Compound  Space group  System  Functional  Average nearest-neighbor distance [Å]  min. O–1NN distance [Å]  Largest O–ligand distance in the first coordination shell [Å]
Mg2ZnO3  P-3m1  -1.5% uniaxial strain along [0001], other dimensions held  PBEsol  2.096  2.086  2.127